crystal & symmetry & system & functional & remark & result \\
\hline
Ca2MgCu2 & P-3m1 & neutral N interstitial, 30-atom cell & r2SCAN & - & largest host-atom relaxation distance 0.472 Å \\
monoclinic ordered SiSe$_{0.5}$S$_{0.5}$ & C2 & - & r2SCAN & doubtful: it includes the strain energy of another functional's geometry & mixing energy relative to SiS and SiSe in the C2/m structure 0.422 meV per atom \\
TaRhCu4 & F-43m & - & rMS-RPBEl & - & mean atomic volume 13 Å^3/atom \\
trigonal Mg$_2$B & P-3m1 & - & HSE06 & - & mean atomic volume 16 Å^3/atom \\